DFT results

When an In atom (bonded to 5 O; 3.91 Å from the defect) at an O vacancy (charge 0; the missing O was bonded to 1 In, 2 Ga and 1 Zn; nearest metals Ga at 1.5 Å, Ga at 1.7 Å, Zn at 2.2 Å, In at 2.4 Å and Ga at 3.5 Å) in am-InGaZnO4 is calculated with HSE06 on r2SCAN geometries (remark: such values missed their lab check, which had only other elements; a learned potential made the glass), the ¹¹⁵In C_Q is 96 MHz. We ran r2SCAN+rVV10 on Ta(NtBu)(NEt2)3 adsorbed on amorphous Si3N4 with 4.3 NH2 and 4.3 NH per nm² (coverage 0.43 per nm², intact) (remark: one small patch, and a learned potential made the glass; the surface is metastable, as it has a lower form) and found that its adsorbate net charge from Bader analysis is -0.01 e and its adsorbate-induced shift of the vacuum level is -0.05 eV. We ran PBEsol + Boltzmann transport with a constant relaxation time on CuLi2As (P6_3/mmc) (r2SCAN structure) (remark: the same calculation in r2SCAN missed its lab check on Hall coefficients for a constant mean free path; so anisotropic that a polycrystal's value can lie far from the mean) and found that its normal Hall coefficient at 295 K (low field along a, negative for n-type conduction) is -30.3 ×10⁻¹⁰ m³/C, its ordinary Hall coefficient R0 in the low-field limit (T = 295 K, H ∥ c, negative for electrons) is 23.9 ×10⁻¹⁰ m³/C and its directional mean of the ordinary Hall coefficient for ωcτ ≪ 1 at 295 K (RH < 0 for electrons) is -12.3 ×10⁻¹⁰ m³/C. When the gas-phase ion-pair formation e⁻ + MoCpMe(CO) → MoCp(CO)⁺ + CH3⁻ + e⁻ is calculated with ωB97M-V//ωB97X-D3(BJ) (remark: not checked against measurements; a ground state's spin is unsure), the reaction threshold energy from thermochemistry at 0 K is 8.77 eV. We ran r2SCAN+rVV10 on monoclinic (P21/c) HfO2 with Ce on 6.25% of the cation sites (clamped to the polar phase's (001) plane at -3% biaxial strain, in its own lowest orientation, one quasi-random Hf30Ce2O64 cell) (remark: not checked against measurements) and found that its pseudocubic lattice parameter, shortest axis is 4.895 Å, its intermediate pseudocubic lattice parameter is 5.094 Å and its longest edge of the pseudocubic cell is 5.410 Å. We ran r2SCAN+rVV10 on isopropoxodimethylaluminium adsorbed on a full inhibitor layer of butanethiol (bound by BuSH → C4H9S* + ½ H2; 5.7 per nm²), less one molecule per cell, on bare (0001) face of ruthenium (1.57 nm² cell) (remark: not checked against measurements) and found that its molecular ΔE_ads (negative for binding) is -0.57 eV. We ran optB88-vdW//rev-vdW-DF2 on the reaction Ir(CH2CHCH2)3* + O* → Ir(CH2CHCH2)2* + CH2CH(CH2)O* on Ir(211) (remark: the same calculation in rev-vdW-DF2 missed its lab check; the path may rise further; a much lower path may exist; only an estimate, as no saddle converged; further bonds break past the saddle) and found that its ETS − EIS, with the reactants adsorbed separately as the initial state is 5.37 eV. We ran hybrid DFT (HSE06) on C on N's site in free-standing monolayer ZrNCl (β) (remark: a further charge may be stable) and found that its highest stable charge state is 2 e and its lowest accessible stable charge state q is -1 e. We ran RPBE//rev-vdW-DF2 on splitting of chemisorbed SiHF3 into adsorbed SiF3 and a hydrogen adatom on Si-terminated CoSi2(111) (remark: not checked against measurements) and found that its reaction energy E_rxn, non-interacting separate adsorbates is -0.68 eV. We ran B2GP-PLYP-D3(BJ)//ωB97X-D3(BJ) on the gas-phase dissociative ionization e⁻ + W(SiMe3)F5 → WF5 + SiMe3⁺ + 2 e⁻ (remark: not checked against measurements) and found that its reaction threshold energy from thermochemistry at 0 K is 8.22 eV. We ran RPBE//rev-vdW-DF2 on the reaction Ni(Me-amd)2* + H* → Ni(Me-amd)* + HMe-amd* on Ni/Si-terminated NiSi(111) (HMe-amd: N,N'-dimethylacetamidine, Me-amd: N,N'-dimethylacetamidinate) (remark: this method puts whole depositions too far uphill) and found that its reaction energy E_rxn, non-interacting separate adsorbates is -1.16 eV. When vanadium substituting for silicon in low quartz (SiO2) (net spin 0 μB at charge +1 and 1 μB at charge 0) is calculated with DFT (r2SCAN) (remark: such values missed their lab check), the Franck–Condon relaxation energy in charge state +1 after a vertical transition from charge state 0 is 1.12 eV, the mean number of phonons emitted (Huang–Rhys factor) on relaxing in charge state +1 from the charge 0 geometry is 20, the effective mode energy in charge state +1, one-dimensional +1/0 configuration coordinate is 47 meV, the Franck–Condon relaxation energy in charge state 0 after a vertical transition from charge state +1 is 1.17 eV, the mean number of phonons emitted (Huang–Rhys factor) on relaxing in charge state 0 from the charge +1 geometry is 20 and the effective mode energy in charge state 0, one-dimensional +1/0 configuration coordinate is 48 meV. When an O atom (neighbours Zn at 2.00 Å (which has 4 O), In at 2.17 Å (5 O), In at 2.27 Å (5 O), In at 2.28 Å (5 O); 2.82 Å from the defect) at an O vacancy (charge +2; the missing O was bonded to 1 In, 1 Ga and 2 Zn; nearest metals Zn at 1.8 Å, In at 2.3 Å, Zn at 2.5 Å, Zn at 3.0 Å and Ga at 3.1 Å) in amorphous InGaZnO_x (In/Ga/Zn molar ratio 1/1/2) is calculated with r2SCAN with a full core hole (remark: such values missed their lab check; a learned potential made the glass; includes a lasting rearrangement of the glass), the O K-edge absorption onset shift relative to the same atom without the defect is -0.01 eV and the change in oxygen K-edge X-ray absorption centroid energy from that of the same atom without the defect is 0.00 eV. When the gas-phase reaction Mg(iBu)Cl → MgCl + iBu is calculated with a collision-limit estimate on CCSD(T)//PBE0-D3(BJ) (remark: not checked against measurements), the log10 of an upper bound on the high-pressure rate constant in s⁻¹ at 200 °C is -9.3, the log10 of an upper bound on the high-pressure rate constant in s⁻¹ at 300 °C is -4.4 and the log10 of an upper bound on the high-pressure rate constant in s⁻¹ at 400 °C is -0.9. When a Zn atom (bonded to 4 O; 3.94 Å from the defect) at an O vacancy (charge 0; the missing O was bonded to 2 In and 2 Ga; nearest metals Ga at 1.5 Å, Ga at 1.9 Å, In at 2.4 Å, In at 2.5 Å and Zn at 3.5 Å) in amorphous InGaZnO_x (In/Ga/Zn molar ratio 4/2/3) is calculated with LAK on r2SCAN geometries (remark: such values missed their lab check; a learned potential made the glass; it may ionize in a larger cell), the ⁶⁷Zn quadrupole coupling constant (C_Q) is 22.3 MHz. We ran r2SCAN+rVV10 on one Ta atom on free-standing monolayer 1H-MoS2 with a 21.8° tilt boundary of pentagons and heptagons, with S-S bonds (where it lands) and found that its Bader charge of Ta is 1.66 e, its μ_Ta (Hirshfeld) is 0.00 μB, its spin moment of the whole cell (N↑ − N↓) is 1 μB, its minimum Ta–S distance is 2.45 Å and its minimum Ta–Mo distance is 2.68 Å. We ran ωB97M-V/SMD//B3LYP-D4 on aqueous acid attack by H3O⁺ on cluster-modeled SiCN (Si(CH2SiH3)(OH)2-NHSiH3) with hydrolytic Si-N bond rupture (3 further explicit waters, etchant at 1 mol/L, associative path) (remark: this method missed its lab check) and found that its electronic energy of the pre-reaction complex with respect to the separated reactants is -56.4 kJ mol⁻¹, its ΔE‡_el (separated reactants → TS1, Si-O bond formation) is -42.8 kJ mol⁻¹, its ΔE_elec of the intermediate (adduct) vs. separated reactants is -58.4 kJ mol⁻¹, its electronic energy of TS2 (Si-N bond cleavage and H transfer) relative to the separated reactants is -30.6 kJ mol⁻¹ and its electronic energy of the exit-channel complex relative to the separated-reactant asymptote is -104.9 kJ mol⁻¹. When a single Rh adatom on Rh(111) under 3% of biaxial tension is calculated with transition-state theory on PBEsol (remark: not checked against measurements; functionals disagree on its spin), the per-path rate constant for hopping in the lowest-barrier direction at 25 °C is 5.9e+06 s⁻¹, the per-path rate constant for hopping in the lowest-barrier direction at 100 °C is 8.6e+07 s⁻¹, the per-path rate constant for hopping in the lowest-barrier direction at 250 °C is 1.8e+09 s⁻¹ and the per-path rate constant for hopping in the lowest-barrier direction at 400 °C is 9.7e+09 s⁻¹. We ran rev-vdW-DF2 on Mo(110) with adsorbed MoN(CO)2 and found that its longest intra-adsorbate C-O bond length is 1.31 Å and its Mo–N bond distance in the adsorbate is 2.11 Å. When gaseous Sn(SiH3)2 (name: bis(silyl)tin) is calculated with ωB97M-V//ωB97X-D3(BJ), the proportion of Sn 5p character in the vertically ionised molecular orbital is 50 %, the proportion of Si 3p character in the vertically ionised molecular orbital is 18 %, the proportion of Sn 5s character in the vertically ionised molecular orbital is 16 %, the proportion of H 1s character in the vertically ionised molecular orbital is 10 %, the share of the vertical-ionization hole orbital not accounted for by the isolated atoms' occupied shells is 4 % and the hole-orbital RMS radius (vertical ionisation) is 2.1 Å. When aqueous Ge–H oxidation of Ge, modeled by the cluster Ge(GeH3)F2-H, with HO2⁻ as the oxidizing agent (3 further explicit waters, etchant at 1 mol/L, multistep oxidation) is calculated with ωB97M-V/SMD//B3LYP-D4 (remark: this method missed its lab check; no saddle was found, so a constrained structure stands in for it), the free energy of the Ge–O bond-forming transition state TS1 relative to the isolated reactants at 25 °C is 19.3 kJ mol⁻¹. We ran a mean-field microkinetic model on RPBE//rev-vdW-DF2 (worse than guessing on published processes) on thermal ALD of IrAl on Al/Ir-terminated IrAl(110) from Ir(C2H4)2Cp, then Al(CH3)3, then H2 (doses: 10 Pa for 2 s then 100 Pa for 10 s then 100 Pa for 10 s, with 5 s purges) (remark: this model missed its lab check; the model has no sink for the precursor's carbon, so any that stays limits growth; the cycles deposit an excess of the co-reactant's metal, with solid C favoured) and found that its net Al growth per cycle at 400 °C is 1.6 atoms/nm² and its net Ir growth per cycle at 400 °C is 0.00 atoms/nm². When a free-standing (011) film of 12 cation layers cut from polar orthorhombic (Pca21) ZrO2 (polar axis c, bare, faces named by its polarization as cut) is calculated with LDA on r2SCAN+rVV10 geometries (remark: not checked against measurements), the E(parent bulk) − E(monoclinic P21/c bulk) is 40.1 meV per cation. We ran rev-vdW-DF2 on gaseous Ga2(C6H9F3NO)2(Me)4 (C6H9F3NO has SMILES CC(C)(C)N=C([O-])C(F)(F)F) (from the crystal with space group P21/c, 2 formula units per primitive cell, hypothetical packing copied from the Al analogue, an ordered model of a disordered crystal) and found that its dipole moment μ is 1.09 D, its mean bond length ⟨d(Ga–N)⟩ is 2.190 Å, its mean bond length ⟨d(Ga–O)⟩ is 2.267 Å and its mean bond length ⟨d(Ga–C)⟩ is 1.958 Å.